Within r²SCAN, CdBaAsF (P4/nmm, no. 129) (T = 300 K) is found to have a single-grain lattice thermal conductivity κl (a axis, 100 nm grain) of 2.5 W/m·K, a κL ∥ b (within one 100 nm grain) of 2.5 W/m·K and a c-axis κph within one 100 nm crystallite of 1.3 W/m·K.

6H-TiBaO3 was studied in r²SCAN, where its bulk modulus of elasticity equals 155 GPa. Measurements on TiBaO3 (tetragonal, P4mm) find a bulk modulus of 168 GPa (single crystal, 298 K, Reuss value from single-crystal elastic constants).

Within r²SCAN, GaGeO3 (P-31m, no. 162) (T = 300 K) is found to have a phonon thermal conductivity along the a axis of 30 W/m·K, a b-axis lattice thermal conductivity of 30 W/m·K and a LTC along the c-axis of 20 W/m·K.

YMoO3 (Pnma) was studied in HSE, where its electronic contribution to the dielectric constant equals 5.25, its refractive index equals 2.29, its Δn equals 0.118, its reflectance R (hν < Eg) equals 0.154 and its electronic polarizability equals 8.66 Å³ per formula unit.